First-principles data

Si(111) surface terminated by one H per top-layer Si, after replacement of 5.2 per nm² of the H by Cl, one impact of a neutral 50 eV Ar atom, polar angle 0°, aim 0.1 Å from highest Si, trajectory clearing H at 1.5 Å above the top by 0.10 Å and Si at the top by 0.10 Å, T_slab = 0 K, depth origin at the host's highest atom, positive downward / r2SCAN molecular dynamics (remark: one trajectory, not a mean) / E_kin of the projectile at 0.8 fs: 50.02 eV / E_kin of the projectile at 5 fs: 49.92 eV / E_kin of the projectile at 9.2 fs: 48.95 eV / E_kin of the projectile at 13.4 fs: 44.17 eV / E_kin of the projectile at 17.3 fs: 32.85 eV / E_kin of the projectile at 18.2 fs: 30.11 eV